Within HSE06, defect complex V_O + 2 F near the heterointerface of an amorphous HfO2 film on amorphous InGaZn4O7 (depth in a-InGaZn4O7 = 6.7 Å, relative to interface 1) (remark: one site in one model; a lower structure may be missing; a nearby site is lower; a lower state of another sort isn't counted; not checked against measurements) is found to have an E_reaction (passivation, F2 reservoir) at EF = E_midgap of amorphous InGaZn4O7, negative for exothermic of -3.91 eV and an E_pass for passivation with 2 HF molecules and H2 evolution, negative if exothermic, EF = midgap of amorphous InGaZn4O7 of 1.90 eV.
Within HISS, model 2 of the a-SiO2/a-InGaZnO4 interface with a nearby O vacancy and added F (depth in a-InGaZnO4 = 3.2 Å, relative to interface 1) (remark: one site in one model; a nearby site is lower; a lower state of another sort isn't counted; a lower structure may be missing; includes a wider rearrangement of the stack; not checked against measurements) is found to have an E_reaction (passivation, F2 reservoir) at EF = E_midgap of amorphous InGaZnO4, negative for exothermic of -5.12 eV and a passivation reaction energy at the midgap Fermi level of amorphous InGaZnO4, HF consumed and 1/2 H2 formed (negative if exothermic) of -2.08 eV.
Within HSE06, O-deficient site (V_O) with added F close to the a-HfO2/a-InGa3Zn2O8 interface (depth in a-InGa3Zn2O8 = 6.3 Å, relative to interface 1) (remark: one site in one model; a nearby site is lower; a lower state of another sort isn't counted; a lower structure may be missing; includes a wider rearrangement of the stack; not checked against measurements) is found to have an E_reaction (passivation, F2 reservoir) at EF = E_midgap of amorphous InGa3Zn2O8, negative for exothermic of -4.38 eV and a passivation reaction energy at the midgap Fermi level of amorphous InGa3Zn2O8, HF consumed and 1/2 H2 formed (negative if exothermic) of -1.48 eV.
Within HISS, a Si dangling bond (backed by two Si and one O) with added F near the interface of HfO2/nitrided SiO2 on Si(001) (0.4 Å from the bottom SiO2/Si(001) interface (interface 4), on the Si side) (remark: one site in one model; the site was built around H, so may be tight; a lower structure may be missing; not checked against measurements) is found to have an energy of passivation with F2 molecules as the source or sink of atoms (EF midway between the Si VBM and CBM, negative if exothermic) of -5.66 eV and a reaction energy for passivation by HF with release of 1/2 H2 (EF at Si mid-gap, negative = exothermic) of -2.62 eV.
defect complex V_O + 2 F near the heterointerface of an amorphous Al2O3 film on amorphous InGaZnO4 (depth in a-Al2O3 = 0.6 Å, relative to interface 1) was studied in HSE06 (remark: one site in one model; a lower structure may be missing; includes a wider rearrangement of the stack; not checked against measurements), where its E_reaction (passivation, F2 reservoir) at EF = E_midgap of amorphous InGaZnO4, negative for exothermic equals -4.39 eV and its E_pass for passivation with 2 HF molecules and H2 evolution, negative if exothermic, EF = midgap of amorphous InGaZnO4 equals 1.42 eV.
O-deficient site (V_O) with added F close to the a-HfO2/a-SiO2 interface (depth in a-HfO2 = 0.3 Å, relative to interface 1) was studied in HSE06 (remark: one site in one model; a lower structure may be missing; its depth differs with its charge; not checked against measurements), where its E_reaction (passivation, F2 reservoir) at EF = E_midgap of amorphous HfO2, negative for exothermic equals -4.88 eV and its passivation reaction energy at the midgap Fermi level of amorphous HfO2, HF consumed and 1/2 H2 formed (negative if exothermic) equals -1.98 eV.
Within r²SCAN, an As dangling bond (backed by one Al, one Ga and one In) with added F near the interface of Al2O3 on As-terminated In0.5Ga0.5As(001) (d = 1.1 Å into In0.5Ga0.5As, interface 1: upper As-term. In0.5Ga0.5As(001)/Al2O3) (remark: one site in one model; the site was built around H, so may be tight; a lower structure may be missing; the passivant doesn't stay bonded at the defect; the defect moves or rebonds away from this site; not checked against measurements) is found to have an energy of reaction for passivation, with the atomic chemical potential fixed by F2 molecules and EF at the centre of the In0.5Ga0.5As band gap (negative if energy is released) of -4.55 eV and a passivation reaction energy (negative if exothermic) from HF, releasing 1/2 H2 (Fermi level at mid-gap of In0.5Ga0.5As) of -1.73 eV.
Within HSE06+D3(BJ), an O vacancy with added F near the interface of amorphous HfO2 on monolayer WSe2 (2.0 Å into the amorphous HfO2 from interface 1) (remark: one site in one model; the defect moves or rebonds away from this site; includes a wider rearrangement of the stack; a lower structure may be missing; not checked against measurements) is found to have a passivation reaction energy (negative if exothermic) exchanging atoms with F2 molecules (Fermi level at mid-gap of monolayer WSe2) of -5.61 eV and a passivation reaction energy (negative if exothermic) from HF, releasing 1/2 H2 (Fermi level at mid-gap of monolayer WSe2) of -2.71 eV.
Within r²SCAN, defect complex V_O + 2 F near the heterointerface of an amorphous HfO2 film on amorphous In2O3 (depth in a-HfO2 = 5.4 Å, relative to interface 1) (remark: one site in one model; a nearby site is lower; a lower state of another sort isn't counted; a lower structure may be missing; not checked against measurements) is found to have an E_reaction (passivation, F2 reservoir) at EF = E_midgap of amorphous In2O3, negative for exothermic of -6.63 eV and an E_pass for passivation with 2 HF molecules and H2 evolution, negative if exothermic, EF = midgap of amorphous In2O3 of -1.00 eV.
Within HISS, an O vacancy with added F near the interface of amorphous HfO2 on amorphous InGaZnO4 (0.0 Å into the amorphous HfO2 from interface 1) (remark: one site in one model; includes a wider rearrangement of the stack; a lower structure may be missing; not checked against measurements) is found to have an E_reaction (passivation, F2 reservoir) at EF = E_midgap of amorphous InGaZnO4, negative for exothermic of -2.43 eV and a passivation reaction energy at the midgap Fermi level of amorphous InGaZnO4, HF consumed and 1/2 H2 formed (negative if exothermic) of 0.61 eV.
an N dangling bond (backed by three Ga) with added F near the interface of Al2O3 on GaN(0001) (N-face GaN(000-1)/Al2O3, interface no. 2, 1.3 Å on the GaN side) was studied in HISS (remark: one site in one model; the site was built around H, so may be tight; a lower structure may be missing; the passivant doesn't stay bonded at the defect; the defect moves or rebonds away from this site; not checked against measurements), where its energy of reaction for passivation, with the atomic chemical potential fixed by F2 molecules and EF at the centre of the GaN band gap (negative if energy is released) equals -1.86 eV and its passivation reaction energy (negative if exothermic) from HF, releasing 1/2 H2 (Fermi level at mid-gap of GaN) equals 1.18 eV.
an O vacancy with added 2 F near the interface of Si4O5N2 on Si(001) (0.3 Å into the amorphous Si4O5N2 from interface 1) was studied in HSE06 (remark: one site in one model; not checked against measurements), where its energy of passivation with F2 molecules as the source or sink of atoms (EF midway between the Si VBM and CBM, negative if exothermic) equals -8.24 eV and its passivation reaction energy (negative if exothermic) from 2 HF, releasing H2 (Fermi level at mid-gap of Si) equals -2.43 eV.
an O vacancy with added 2 F near the interface of amorphous HfO2 on amorphous In3GaZn2O8 (6.4 Å into the amorphous In3GaZn2O8 from interface 1) was studied in HSE06 (remark: one site in one model; a lower structure may be missing; not checked against measurements), where its E_reaction (passivation, F2 reservoir) at EF = E_midgap of amorphous In3GaZn2O8, negative for exothermic equals -3.40 eV and its E_pass for passivation with 2 HF molecules and H2 evolution, negative if exothermic, EF = midgap of amorphous In3GaZn2O8 equals 2.41 eV.
Within HISS, V_O + 2F near the interface of a-Al2O3 on bixbyite In2O3(001) (in the bixbyite In2O3 region, d = 0.0 Å from interface 1) (remark: one site in one model; not checked against measurements) is found to have a reaction energy ΔE for passivation with a reservoir of F2 molecules and the Fermi level in the middle of the bixbyite In2O3 band gap (exothermic if ΔE < 0) of -6.96 eV and a passivation reaction energy (negative if exothermic) from 2 HF, releasing H2 (Fermi level at mid-gap of bixbyite In2O3) of -0.88 eV.
a Ge dangling bond (backed by three O) with added F near the interface of nitrided GeO2 on Ge(001) (depth in a-GeO2 = 5.1 Å, relative to interface 1) was studied in HSE06 (remark: one site in one model; the defect moves or rebonds away from this site; the site was built around H, so may be tight; a lower structure may be missing; not checked against measurements), where its energy of passivation with F2 molecules as the source or sink of atoms (EF midway between the Ge VBM and CBM, negative if exothermic) equals -4.44 eV and its reaction energy for passivation by HF with release of 1/2 H2 (EF at Ge mid-gap, negative = exothermic) equals -1.54 eV.
Within HISS, O-deficient site (V_O) with added F close to the a-Al2O3/a-In3GaZn2O8 interface (depth in a-Al2O3 = 1.3 Å, relative to interface 1) (remark: one site in one model; a nearby site is lower; a lower state of another sort isn't counted; a lower structure may be missing; not checked against measurements) is found to have an E_reaction (passivation, F2 reservoir) at EF = E_midgap of amorphous In3GaZn2O8, negative for exothermic of -4.14 eV and a passivation reaction energy at the midgap Fermi level of amorphous In3GaZn2O8, HF consumed and 1/2 H2 formed (negative if exothermic) of -1.10 eV.
a near-interface Si dangling bond (three Si–C back bonds) in model 3 of polar-face 4H-SiC/SiO2 after F addition (4H-SiC(0001) Si-face/SiO2, interface no. 1, 0.7 Å on the semiconductor side) was studied in r²SCAN (remark: one site in one model; the site was built around H, so may be tight; a lower structure may be missing; not checked against measurements), where its ΔE_pass (molecular F2 reference, EF at 4H-SiC midgap, negative if exothermic) equals -5.80 eV and its passivation reaction energy (negative if exothermic) from HF, releasing 1/2 H2 (Fermi level at mid-gap of 4H-SiC) equals -2.98 eV.
an In dangling bond (backed by two As and one O) with added F near the interface of HfO2 on In-terminated InAs(001) (interface 1 (cation-terminated upper (001) face of InAs under HfO2), 0.2 Å into InAs) was studied in HISS (remark: one site in one model; the site was built around H, so may be tight; a lower structure may be missing; the passivant also bonds to other atoms; not checked against measurements), where its energy of reaction for passivation, with the atomic chemical potential fixed by F2 molecules and EF at the centre of the InAs band gap (negative if energy is released) equals -3.52 eV and its passivation reaction energy (negative if exothermic) from HF, releasing 1/2 H2 (Fermi level at mid-gap of InAs) equals -0.48 eV.
an N dangling bond (backed by two Si) with added F near the interface of nitrided SiO2 on Si(001) (2.0 Å into the amorphous SiO2 from interface 2) was studied in HISS (remark: one site in one model; the site was built around H, so may be tight; a lower structure may be missing; not checked against measurements), where its energy of passivation with F2 molecules as the source or sink of atoms (EF midway between the Si VBM and CBM, negative if exothermic) equals -1.31 eV and its reaction energy for passivation by HF with release of 1/2 H2 (EF at Si mid-gap, negative = exothermic) equals 1.73 eV.
a triply Ge-backbonded Ge dangling-bond defect with additional F close to where Al2O3 meets the (001) face of germanium (d = 0.3 Å into Ge, interface 1: upper Ge(001)/Al2O3) was studied in r²SCAN (remark: one site in one model; includes a wider rearrangement of the stack; the site was built around H, so may be tight; a lower structure may be missing; the passivant also bonds to other atoms; not checked against measurements), where its energy of passivation with F2 molecules as the source or sink of atoms (EF midway between the Ge VBM and CBM, negative if exothermic) equals -3.36 eV and its reaction energy for passivation by HF with release of 1/2 H2 (EF at Ge mid-gap, negative = exothermic) equals -0.54 eV.
a Ga dangling bond (backed by three N) with added F near the interface of SiO2 on the polar faces of Al0.25Ga0.75N (interface 1: metal-face Al0.25Ga0.75N(0001)/SiO2, 0.6 Å into Al0.25Ga0.75N) was studied in HSE06 (remark: one site in one model; the site was built around H, so may be tight; a lower structure may be missing; the passivant also bonds to other atoms; not checked against measurements), where its energy of reaction for passivation, with the atomic chemical potential fixed by F2 molecules and EF at the centre of the Al0.25Ga0.75N band gap (negative if energy is released) equals -3.34 eV and its passivation reaction energy (negative if exothermic) from HF, releasing 1/2 H2 (Fermi level at mid-gap of Al0.25Ga0.75N) equals -0.44 eV.
a Ga dangling bond (backed by three N) with added F near the interface of SiO2 on the polar faces of GaN (Ga-face GaN(0001)/SiO2, interface no. 1, 0.7 Å on the GaN side) was studied in r²SCAN (remark: one site in one model; the site was built around H, so may be tight; a lower structure may be missing; not checked against measurements), where its energy of reaction for passivation, with the atomic chemical potential fixed by F2 molecules and EF at the centre of the GaN band gap (negative if energy is released) equals -3.42 eV and its passivation reaction energy (negative if exothermic) from HF, releasing 1/2 H2 (Fermi level at mid-gap of GaN) equals -0.60 eV.
Within HSE06, a Si dangling bond (backed by three Si) with added F near the interface of Si2N2O on Si(001) (1.0 Å into the Si from interface 2) (remark: one site in one model; the site was built around H, so may be tight; a lower structure may be missing; not checked against measurements) is found to have an energy of passivation with F2 molecules as the source or sink of atoms (EF midway between the Si VBM and CBM, negative if exothermic) of -4.56 eV and a reaction energy for passivation by HF with release of 1/2 H2 (EF at Si mid-gap, negative = exothermic) of -1.65 eV.
Within HSE06, defect complex V_O + 2 F near the heterointerface of an amorphous Al2O3 film on amorphous InGaZn4O7 (depth in a-InGaZn4O7 = 1.0 Å, relative to interface 1) (remark: one site in one model; a lower structure may be missing; not checked against measurements) is found to have an E_reaction (passivation, F2 reservoir) at EF = E_midgap of amorphous InGaZn4O7, negative for exothermic of -5.06 eV and an E_pass for passivation with 2 HF molecules and H2 evolution, negative if exothermic, EF = midgap of amorphous InGaZn4O7 of 0.75 eV.
Within r²SCAN, a Si dangling-bond defect (one Ge, one O and one Si neighbor) after F addition near the boundary between HfO2/SiO2 and Si0.75Ge0.25(001) strained to the Si lattice parameter (Si0.75Ge0.25 side, 0.6 Å from interface 1, i.e. the upper (001) face of Si0.75Ge0.25 meeting SiO2) (remark: one site in one model; the site was built around H, so may be tight; a lower structure may be missing; not checked against measurements) is found to have an energy of reaction for passivation, with the atomic chemical potential fixed by F2 molecules and EF at the centre of the Si0.75Ge0.25 band gap (negative if energy is released) of -5.28 eV and a passivation reaction energy (negative if exothermic) from HF, releasing 1/2 H2 (Fermi level at mid-gap of Si0.75Ge0.25) of -2.46 eV.
Within HSE06, an O vacancy with added F near the interface of orthorhombic Hf0.5Zr0.5O2(100) on amorphous SiO2 (within orthorhombic-phase Hf0.5Zr0.5O2 at a distance of 0.3 Å from interface 1) (remark: one site in one model; not checked against measurements) is found to have a passivation reaction energy (negative if exothermic) exchanging atoms with F2 molecules (Fermi level at mid-gap of orthorhombic Hf0.5Zr0.5O2) of -4.21 eV and a passivation reaction energy (negative if exothermic) from HF, releasing 1/2 H2 (Fermi level at mid-gap of orthorhombic Hf0.5Zr0.5O2) of -1.30 eV.
Within r²SCAN+rVV10, an S vacancy with added 2 F near the interface of amorphous SiO2 on monolayer MoS2 (1.5 Å into the monolayer MoS2 from interface 1) (remark: one site in one model; the defect moves or rebonds away from this site; includes a wider rearrangement of the stack; not checked against measurements) is found to have a passivation reaction energy (negative if exothermic) exchanging atoms with F2 molecules (Fermi level at mid-gap of monolayer MoS2) of -5.91 eV and a passivation reaction energy (negative if exothermic) from 2 HF, releasing H2 (Fermi level at mid-gap of monolayer MoS2) of -0.28 eV.